r²SCAN run on LaIrGe3 in No. 107, one germanium and one iridium atom with their lattice sites swapped, charge: 0 finished: antisite pair formation energy (nearby sites) = 1.54 eV
RPA+ on r²SCAN's orbitals run on SiC, Ta migration by the interstitial mechanism, 4H, charge 0, unpaired electrons: 1 (remark: The program warned of lost_moment; this method missed its lab check) finished: E_m in the (0 0 1) plane = 1.88 eV
HSE run on Zn0.375Mg0.625TiO3 in R-3, random alloy finished: computed energy gap = 5.0 eV
r²SCAN with HSE06 band edges run on LiGeBO4 in No. 82, F incorporated on the O sublattice (remark: further charges may be stable) finished: ε(+/-) − E_v = 4.76 eV, E_c − ε(+/-) = 2.02 eV